Computed values

Within DFT (r2SCAN), hexagonal Nd-Rh-Sn compound NdRhSn in P6̄2m is found to have an E_form of -0.91 eV atom⁻¹. Within DFT (r2SCAN), pyrochlore Os₂Ca₂O₇ is found to have an E_form of -2.01 eV atom⁻¹. Within DFT (r2SCAN), tetragonal La-Au compound La₃Au₂ in I4/mmm is found to have an E_form of -0.68 eV atom⁻¹. Within DFT (r2SCAN), HfFeRh4Zn2 in P4/mmm is found to have an E_form of -0.66 eV atom⁻¹. monoclinic rubidium indium tin oxide Rb₂In₂SnO₆ in C2/m was studied in DFT (r2SCAN), where its E_form equals -1.82 eV atom⁻¹. CrFeAs4 in P2/m was studied in DFT (r2SCAN), where its E_form equals -0.18 eV atom⁻¹. Within DFT (r2SCAN), cubic Ti-Pd-Al compound Ti₆Pd₇Al₁₆ in Fm3̄m is found to have an E_form of -0.68 eV atom⁻¹. K2ZrTe3 in P21/c was studied in r2SCAN+rVV10, where its E_form equals -1.21 eV atom⁻¹. monoclinic NaVO₂(IO₃)₂·H₂O in P2₁ was studied in r2SCAN+rVV10, where its E_form equals -1.21 eV atom⁻¹. tetragonal Ti-W-Rh compound TiWRh₆ in P4/mmm was studied in DFT (r2SCAN), where its E_form equals -0.50 eV atom⁻¹. Within DFT (r2SCAN), orthorhombic Sc-Mg-Co compound Sc₅Mg₂Co₂ in Cmce is found to have an E_form of -0.07 eV atom⁻¹. tetragonal Nb-Fe-Rh compound Nb₂FeRh₉ in P4/mmm was studied in DFT (r2SCAN), where its E_form equals -0.42 eV atom⁻¹.